Task: estimate the HSE06 + SOC result for CB electrons in kesterite Cu₂ZnSnS₄.
Answer: maximum PF/τ at 300 K with a Seebeck coefficient of at least 100 μV/K in magnitude 1.6 ×10¹⁰ W/(m K² s), maximum PF/τ at 600 K with a Seebeck coefficient of at least 100 μV/K in magnitude 4.6 ×10¹⁰ W/(m K² s) and maximum PF/τ at 900 K with a Seebeck coefficient of at least 100 μV/K in magnitude 20 ×10¹⁰ W/(m K² s)